Within r²SCAN, tetragonal In₃AgAu₃Sb₂ (I-4m2, No. 119) (ε_biax = -1% in the (110) plane) is found to have a (110) out-of-plane strain of 1.485 %.
In5P2As3 (I-4m2) (+0.8% biaxial strain in the (110) plane) was studied in HSE, where its (110) out-of-plane strain equals -0.955 %.